HSE06 gives the complex formed by lithium substituting for aluminum and sulfur substituting for nitrogen (LiAl–SN) in AlN (aluminum nitride) (charge state +1, S = 1, approximately Cs symmetry) a spin population summed over all Al atoms of 0.03 electrons, a spin population summed over all Li atoms of 0.06 electrons, a spin population summed over all N atoms of 1.80 electrons and a spin population summed over all S atoms of 0.11 electrons. PBEsol on HSE06 geometries gives the complex formed by magnesium substituting for aluminum and yttrium substituting for aluminum (MgAl–YAl) in sapphire (alumina) (q = +1, S = 1, approximate C1 symmetry) a spin population summed over all Al atoms of -0.02 electrons, a spin population summed over all Mg atoms of 0.00 electrons, a spin population summed over all O atoms of 2.00 electrons and a spin population summed over all Y atoms of 0.02 electrons.